Calculated properties

According to r2SCAN, the 12 O atoms (those within 4 Å of the defect) at interstitial H (charge -1; as H on metal; nearest metals Zn at 1.7 Å, In at 1.8 Å, Zn at 3.0 Å, In at 3.2 Å and In at 3.3 Å) in indium zinc oxide (amorphous, 2 In per 1 Zn) (remark: not checked against measurements; a learned potential made the glass; usually not the lowest form at this charge; without the cell's charged background, about 0.2 eV higher per unit of positive charge) has an average O 1s XPS binding-energy shift (initial-state approximation, referenced to the same atoms without the defect) of 0.02 eV.